Calculated properties

Crystal	Case	Theory	Remark	Result
gaseous IrMe3	name: trimethyliridium	ωB97M-V//ωB97X-D3(BJ)	-	iridium 5d content of the orbital vacated by vertical electron removal 83 %; iridium 6s content of the orbital vacated by vertical electron removal 10 %; r_rms of the orbital vacated on vertical ionisation 1.3 Å
gaseous IrF2Cl	name: chlorodifluoroiridium	ωB97M-V//ωB97X-D3(BJ)	-	iridium 5d content of the orbital vacated by vertical electron removal 62 %; chlorine 3p content of the orbital vacated by vertical electron removal 36 %; r_rms of the orbital vacated on vertical ionisation 1.5 Å
gaseous IrMeCl2	name: dichloro(methyl)iridium	ωB97M-V//ωB97X-D3(BJ)	-	iridium 5d content of the orbital vacated by vertical electron removal 75 %; iridium 6s content of the orbital vacated by vertical electron removal 19 %; chlorine 3p content of the orbital vacated by vertical electron removal 4 %; r_rms of the orbital vacated on vertical ionisation 1.3 Å
gaseous Ir(CO)2	name: dicarbonyliridium	ωB97M-V//ωB97X-D3(BJ)	-	iridium 5d content of the orbital vacated by vertical electron removal 50 %; iridium 6s content of the orbital vacated by vertical electron removal 46 %; r_rms of the orbital vacated on vertical ionisation 1.5 Å
gaseous Ir(Me-amd)(CO)	name: carbonyl(N,N'-dimethylacetamidinato)iridium	ωB97M-V//ωB97X-D3(BJ)	-	iridium 5d content of the orbital vacated by vertical electron removal 61 %; nitrogen 2p content of the orbital vacated by vertical electron removal 31 %; r_rms of the orbital vacated on vertical ionisation 1.6 Å
gaseous Ir(acac)(CO)	name: (acetylacetonato)(carbonyl)iridium	ωB97M-V//ωB97X-D3(BJ)	-	iridium 5d content of the orbital vacated by vertical electron removal 76 %; iridium 6s content of the orbital vacated by vertical electron removal 21 %; r_rms of the orbital vacated on vertical ionisation 1.3 Å
gaseous Ir(EtCp)	name: (ethylcyclopentadienyl)iridium	ωB97M-V//ωB97X-D3(BJ)	-	iridium 5d content of the orbital vacated by vertical electron removal 43 %; carbon 2p content of the orbital vacated by vertical electron removal 38 %; iridium 6s content of the orbital vacated by vertical electron removal 13 %; residual weight of the vertically ionized orbital after projecting out the occupied free-atom shells 5 %; r_rms of the orbital vacated on vertical ionisation 1.9 Å
gaseous IrHF	name: fluorohydridoiridium	ωB97M-V//ωB97X-D3(BJ)	a ground state's spin is unsure	iridium 5d content of the orbital vacated by vertical electron removal 88 %; fluorine 2p content of the orbital vacated by vertical electron removal 11 %; r_rms of the orbital vacated on vertical ionisation 1.1 Å